Al₃CuBa in I4mm
functional: r2SCAN meta-GGA
phonon-limited resistivity at 300 K: 23 μΩ cm

NiCoGe₂ in Pmc2₁
functional: r2SCAN meta-GGA
phonon-limited resistivity at 300 K: 35 μΩ cm

D022 TaPt3 in I4/mmm
functional: DFT (PBEsol)
phonon-limited resistivity at 300 K: 12 μΩ cm

Y3Ni2CuAl3 in P-62m
functional: r2SCAN meta-GGA
phonon-limited resistivity at 300 K: 30 μΩ cm

Ni₂Mo in Cmcm
functional: r2SCAN meta-GGA
phonon-limited resistivity at 300 K: 17 μΩ cm

MoW₂V₂Ta in Amm2, in the unit cell of TaNb₂W₂Mo
functional: DFT (PBEsol)
phonon-limited resistivity at 300 K: 16 μΩ cm

Al₂Mg₆N in Fm3̄m
functional: r2SCAN meta-GGA
phonon-limited resistivity at 300 K: 13 μΩ cm

TaWNb₂C₄ in Cm
functional: r2SCAN meta-GGA
phonon-limited resistivity at 300 K: 89 μΩ cm